{"formula": "TiIrPdCu", "sg": "F-43m, #216", "case": "(110) surface plane, 10.7-Å-thick slab", "xc": "r2SCAN+SOC", "density of states within about 0.2 eV of the Fermi level [states/eV per atom]": 0.430}
{"formula": "Sc2As", "sg": "P4/nmm, #129", "case": "(001) surface plane, 22.3-Å-thick slab", "xc": "r2SCAN+D3(BJ)-ATM", "density of states within about 0.2 eV of the Fermi level [states/eV per atom]": 0.843}